| Compound | Symmetry | Functional | Optical reflectivity R at 450 nm [%] | Optical reflectivity R at 550 nm [%] | Optical reflectivity R at 633 nm [%] | Optical reflectivity R at 650 nm [%] |
|---|---|---|---|---|---|---|
| tetragonal ScNbCoRu | P4mm, no. 99 | r²SCAN | 55 | 54 | 51 | 51 |